Computed values

crystal & symmetry & system & method & remark & result \\
\hline
NaS₂ & #122 & small electron polaron & DFT-r2SCAN & - & energy gain upon self-trapping 0.69 eV; energy level below the conduction band minimum 1.81 eV; strain energy of the distorted lattice 1.12 eV \\
CaIr₃Si₇ & #167 & As at infinite dilution & DFT-r2SCAN & it replaces Si & heat of solution ΔH_sol at the solubility limit 1.09 eV; change in volume on solute incorporation 3.2 Å³ per solute atom \\
BaYCuSe₃ & #63 & barium vacancy, defect formation energy minimized over growth conditions & r2SCAN+rVV10 with HSE06 band edges & further charges may be stable & charge-state -1 formation energy (EF at the VB maximum) 1.55 eV; charge-state -2 formation energy (EF at the VB maximum) 1.88 eV \\
ZrGeTe₄ & #36 & selenium-for-tellurium substitution, 4a position (0, 0.22, 0.42), optimal growth conditions for forming this defect & r2SCAN+rVV10 with HSE06 band edges & - & charge-state 0 formation energy (EF at the VB maximum) 0.04 eV \\
Cu2ZnSnSeS3 & P1 & Cu vacancy, site 1a at 0.21 0.74 0.47 & DFT-HSE06 & - & acceptor ionization energy (-/0) 0.06 eV; E_CBM - E(-/0) 1.10 eV \\
In₂Te & #63 & (021) face, Te-terminated, with In beneath & r2SCAN+rVV10 & - & E_vac − EF 4.47 eV \\
Cs₂SiAs₂ & #72 & (130) face, Cs-terminated, with As and CsAs beneath, from the bulk band edges & r2SCAN+rVV10 & - & ionization potential 1.85 eV \\
BiTeO₄ & #5 & chlorine-for-oxygen substitution, Wyckoff site 4c, atomic coordinates 0.1, 0.3, 0.36 & r2SCAN with HSE06 band edges & - & E(-/+) - E_VBM 2.49 eV; E_CBM - E(-/+) 1.26 eV \\